HfTiSi2(100) [Pmn21], thickness t = 5.5 Å
functional: r2SCAN
remark: doubtful: it includes the strain energy of another functional's geometry
surface formation energy: 1.96 J/m2

half-Heusler ScAuSn(110), thickness t = 9.2 Å
functional: MACE-MPA-0+D3(BJ) (machine-learned potential)
surface formation energy: 1.47 J/m2

YSc2In2N5(010) [Immm], thickness t = 7.0 Å
functional: PET-OMAD-S (machine-learned potential)
surface formation energy: 0.99 J/m2

NaCl-type CeS(110), thickness t = 9.9 Å
functional: PBEsol
surface formation energy: 1.43 J/m2

NiBiP(100) [Pca21], thickness t = 12.0 Å
functional: PBEsol
surface formation energy: 0.48 J/m2

Ga2Al2As3Sb(11-20) [R3m], thickness t = 8.3 Å
functional: PET-OMat-S (machine-learned potential)
surface formation energy: 0.53 J/m2

Al2Cu(100) [C2/m], thickness t = 11.9 Å
functional: PET-MAD-S 1.6 (machine-learned potential)
surface formation energy: 1.30 J/m2

InGa2Al2Sb5(11-20) [R3m], thickness t = 4.5 Å
functional: r2SCAN
remark: doubtful: it includes the strain energy of another functional's geometry
surface formation energy: 0.45 J/m2